First-principles data

When NiMg7O8 (space group P4/mmm) is calculated with PBEsol+DMFT, the maximum long-time d-shell magnetic moment in the paramagnetic phase is 1.878 μ_B and the max. instantaneous d moment is 1.909 μ_B.
When NbInF8 (space group Amm2) is calculated with rev-vdW-DF2, the V/N is 12.7 Å³ per atom.
We ran SCAN+rVV10 on zirconium disulphide (ZrS2) (space group P63mc) (+1% biaxial strain in the (0001) plane, other dimensions held) and found that its electron effective mass m* is 0.77 m0.
We ran DFT (r2SCAN) on cobalt digermanide (CoGe2) (space group Cmce) (+4.5% biaxial strain in the (100) plane) and found that its unit cell dimension a is 10.45 angstrom, its b-axis length is 5.851 angstrom, its cell length c is 5.854 angstrom, its density is 7.581 g/cm^3, its average nearest-neighbor distance ⟨dNN⟩ is 2.495 angstrom and its minimum first-shell distance around Co is 2.472 angstrom. In the lab, unstrained CoGe2 (face-centered orthorhombic) shows a density of 7.5 g/cm³.
We ran HSE12s on cubic antiperovskite Ca3GeO (space group Pm-3m) (+3% biaxial strain in the (001) plane, other dimensions held) and found that its strong-absorption onset (α = 10 μm⁻¹) is 1.187 eV, its R(589 nm) is 35.33 %, its index of refraction n for 589 nm light is 3.402, its extinction coefficient at 589 nm is 1.290, its index of refraction n for 193 nm light is 1.202 and its extinction coefficient at 193 nm is 1.471.
When CaMnCl6 (space group R-3) is calculated with DFT (r2SCAN), the V/N is 24.0 Å³ per atom.
When VNi2CuS4 (space group P-42m) is calculated with PET-OMat-S (machine-learned potential), the formation energy from the elements is -0.61 eV atom⁻¹.
When NiLaO6Br (space group P312) is calculated with BLYP (remark: not the ground state), the largest local spin magnetic moment μ_spin is 0.000 μ_B.